First-principles data

| formula | space group | method | net magnetic moment [μB per atom] |
|---|---|---|---|
| Ba3Mn2V4O14F2 | C2/m | r2SCAN+U | 0.0 |